First-principles data

compound  experiment  functional  formation energy per atom [eV per atom]
tetragonal thallium monoselenide  formation enthalpy = -61.3 kJ/mol, or -0.318 eV/atom (298 K)  optB88-vdW  -0.28